Computed values

LDA predicts that the monoclinic YMoN₃ (1 1 0) surface (P2₁/m, monoclinic) (11.9 Å thick layer) has an ionization potential of 5.84 eV.

HSE06 gives neutral Va_H in cubic Ba₂OsH₆ (Fm3̄m, cubic) (36 atoms per supercell, pure elements as reference) (remark: doubtful: it includes the strain energy of another functional's geometry) a defect formation enthalpy ΔH_f of 1.77 eV.

PBEsol gives Hf_W in rhombohedral WMo₅Co₇ (R3m, rhombohedral) (1 in every 4 substituted) a density of states within about 0.4 eV of the Fermi energy of 1.170 states/eV per atom, an electron spin polarization in an energy window around E_F of -3.62 %, a net μ_spin per cell of 5.156 Bohr magnetons and a maximum atom-resolved spin moment of 0.830 Bohr magnetons.

PBEsol predicts that the tetragonal YSc₄ (1 1 0) surface (I4/mmm, tetragonal) (4.7 Å thick layer) has a work function φ of 2.87 eV.

HSE06 gives the (101) surface of MgZrN2 (I41/amd) (8.0 Å film) a γ_surf of 1.59 J/m².

HSE06 gives orthorhombic TiNbIr₂Co₂ (Amm2, orthorhombic) (remark: doubtful: it includes the strain energy of another functional's geometry) a ΔH_mix relative to NbIrCo (P63/mmc) and TiIrCo (P63/mmc) of -6.202 meV atom⁻¹.

PBEsol predicts that Fe_W in hexagonal WC (P6̄m2, hexagonal) (1 in every 18 substituted) has a substitution energy E_sub of 1.90 eV.

r²SCAN predicts that a neutral Sb vacancy in Cu2MnSbS4 (I-42m) (32-atom cell, from the pure elements) has a defect formation enthalpy ΔH_f of 1.52 eV.